First-principles data

r2SCAN, of the electrons alone, at long wavelengths gives C1 F1 K3 O3 (R3m, #160) a refraction index of 1.485 and a birefringence Δn of 0.082.
HSE06, of the electrons alone, at long wavelengths predicts that Be1 Na2 O4 Si1 (I-4, #82) has a refraction index of 1.575 and a birefringence Δn of 0.012.